r2SCAN predicts that an O atom (bonded to 1 In, 1 Ga and 1 Zn; 2.70 Å from the defect) at an O vacancy holding one H (charge +1; as H on metal; the missing O was bonded to 1 In, 1 Ga and 2 Zn; nearest metals Ga at 1.9 Å, Zn at 2.0 Å, In at 2.1 Å, Zn at 2.6 Å and Ga at 3.5 Å) in amorphous InGaZnO4 quenched at 270 K/ps (remark: such values missed their lab check; a learned potential made the glass) has a C_Q(¹⁷O) of 4.58 MHz and an electric-field-gradient (EFG) asymmetry η of 0.86.